{"compound": "PtAgCuAl", "space_group": "F-43m, No. 216", "method": "EAM (force field)", "elastic stiffness c11 [GPa]": 29.54, "elastic stiffness c12 [GPa]": 91.18, "elastic stiffness c44 [GPa]": 41.35}
{"compound": "CdPbSSe", "space_group": "P3m1, No. 156", "method": "PBE", "remark": "doubtful: the cell is unstable against strain in DFT", "elastic stiffness c11 [GPa]": 46.66, "elastic stiffness c12 [GPa]": 29.62, "elastic stiffness c13 [GPa]": 32.63, "elastic stiffness c33 [GPa]": 53.30, "elastic stiffness c44 [GPa]": -5.86}